Computed values

| compound | symmetry | system | theory | remark | result |
|---|---|---|---|---|---|
| Ag2CaGeSe4 | #23 | electrons as charge carriers | r2SCAN+SOC | The undoped crystal's own electrons and holes change the coefficient by 10 μV/K or more up to 10¹⁸ per cm³ at 300 K, up to 10¹⁹ at 600 K and up to 10²⁰ at 900 K, and the second set's often at heavier doping and lower temperature too. Those values hang on the gap, and on giving electrons and holes the same relaxation time. r2SCAN usually makes a gap too narrow. HSE06 gives these bands a gap of 0.63 eV | (PF/τ)_max (300 K) 8.8 ×10¹⁰ W/(m K² s); (PF/τ)_max (600 K) 23 ×10¹⁰ W/(m K² s); (PF/τ)_max (900 K) 35 ×10¹⁰ W/(m K² s) |
| Nb3Cl8 | P-3m1 | - | r2SCAN+rVV10 and HSE06 | - | frequency of the strongest IR mode 261 cm^-1; infrared intensity I_IR of the strongest IR-active phonon 1058 km/mol; sum of infrared (IR) band intensities 1781 km/mol; highest polar LO phonon frequency 401 cm^-1 |
| Cu6SrP2 | #123 | - | DFT-r2SCAN | - | F_vib(50 K) 31 meV per atom; F_vib(100 K) 26 meV per atom; F_vib(200 K) 6 meV per atom; F_vib(298 K) -25 meV per atom; F_vib(600 K) -162 meV per atom; F_vib(1000 K) -403 meV per atom |
| RhPSe | #198 | electrons as charge carriers | HSE06+SOC | - | (PF/τ)_max (300 K) 33 ×10¹⁰ W/(m K² s); (PF/τ)_max (600 K) 77 ×10¹⁰ W/(m K² s); (PF/τ)_max (900 K) 110 ×10¹⁰ W/(m K² s) |
| ordered Cd0.75Zn0.25O | #31 | - | HSE06+SOC | - | undoped Seebeck coefficient at 900 K in the density-of-states scattering model -698 uV/K |
| strontium tellurite | #14 | - | DFT-r2SCAN | - | specific heat at constant volume at 298 K 0.386 J/g·K |
| Au2BaGeTe4 | #23 | electrons as charge carriers | r2SCAN+SOC | The undoped crystal's own electrons and holes change the coefficient by 10 μV/K or more up to 10¹⁹ per cm³ at 300 K, up to 10²⁰ at 600 K and up to 10²⁰ at 900 K, and the second set's often at heavier doping and lower temperature too. Those values, of which some even have their sign reversed, hang on the overlap, and on giving electrons and holes the same relaxation time. r2SCAN can close a real gap. HSE06 gives these bands a gap of 0.11 eV | (PF/τ)_max (300 K) 4.8 ×10¹⁰ W/(m K² s); (PF/τ)_max (600 K) 10 ×10¹⁰ W/(m K² s); (PF/τ)_max (900 K) 14 ×10¹⁰ W/(m K² s) |
| CuTbS2 | #14 | - | DFT-r2SCAN | - | F_vib(50 K) 33 meV per atom; F_vib(100 K) 29 meV per atom; F_vib(200 K) 10 meV per atom; F_vib(298 K) -19 meV per atom; F_vib(600 K) -151 meV per atom; F_vib(1000 K) -386 meV per atom |
| LiKS | #129 | for T = 300 K | DFT-r2SCAN | - | upper cut-off frequency enclosing 50% of the integrated spectral thermal conductivity κ(ω) 65 cm^-1; upper cut-off frequency enclosing 90% of the integrated spectral thermal conductivity κ(ω) 167 cm^-1 |
| Bi4La2O9 | #5 | electrons as charge carriers | HSE06+SOC | - | thermopower S with 1e+18 carriers/cm³ at 900 K -723 uV/K; thermopower S with 1e+19 carriers/cm³ at 900 K -524 uV/K; thermopower S with 1e+20 carriers/cm³ at 900 K -326 uV/K; thermopower S with 1e+21 carriers/cm³ at 900 K -131 uV/K |
| SrZr4As6O24 | #148 | mobile holes (h⁺) | r2SCAN+SOC | The holes are so heavy that they may hop rather than move in bands, which the calculation assumes | thermopower S with 1e+18 carriers/cm³ at 600 K 820 uV/K; thermopower S with 1e+19 carriers/cm³ at 600 K 622 uV/K; thermopower S with 1e+20 carriers/cm³ at 600 K 423 uV/K; thermopower S with 1e+21 carriers/cm³ at 600 K 223 uV/K |
| BaSiTe3 | #2 | mobile holes (h⁺) | r2SCAN+SOC | The undoped crystal's own electrons and holes change the coefficient by 10 μV/K or more up to 10¹⁸ per cm³ at 900 K, and the second set's often at heavier doping and lower temperature too. Those values hang on the gap, and on giving electrons and holes the same relaxation time. r2SCAN usually makes a gap too narrow. HSE06 gives these bands a gap of 1.43 eV | thermopower S with 1e+18 carriers/cm³ at 300 K 507 uV/K; thermopower S with 1e+19 carriers/cm³ at 300 K 313 uV/K; thermopower S with 1e+20 carriers/cm³ at 300 K 153 uV/K; thermopower S with 1e+21 carriers/cm³ at 300 K 48 uV/K |
| AsP5 | #8 | - | r2SCAN+rVV10 | - | ω_max 483 cm^-1; ω_LO,max at Γ 479 cm^-1; average phonon wavenumber 267 cm^-1; Debye temperature from the mean phonon frequency 513 K; largest phonon band gap 76 cm^-1; zero-point vibrational energy 49.7 meV per atom |
| TiSnP2O8 | #11 | for T = 300 K | DFT-r2SCAN | - | lattice thermal conductivity κ_L 2.9 W/(m K); k_L (no isotope scattering) 2.9 W/(m K); lattice thermal conductivity at a grain size of 100 nm 2.3 W/(m K); lattice component of thermal diffusivity 1.4 mm²/s; volumetric heat capacity at constant volume 2.04 MJ/(m³ K); heat-capacity-weighted anharmonic phonon linewidth as a percentage of frequency 2.4 |
| ordered Rb0.5Na0.5Li3SiO4 | #12 | mobile holes (h⁺) | r2SCAN+SOC | The holes are so heavy that they may hop rather than move in bands, which the calculation assumes | thermopower S with 1e+18 carriers/cm³ at 300 K 730 uV/K; thermopower S with 1e+19 carriers/cm³ at 300 K 531 uV/K; thermopower S with 1e+20 carriers/cm³ at 300 K 333 uV/K; thermopower S with 1e+21 carriers/cm³ at 300 K 135 uV/K |
| BiLa2 | #139 | - | r2SCAN+rVV10 | - | root-mean-square displacement of La along one axis at 0 K 0.040 angstrom; root-mean-square displacement of Bi along one axis at 0 K 0.035 angstrom |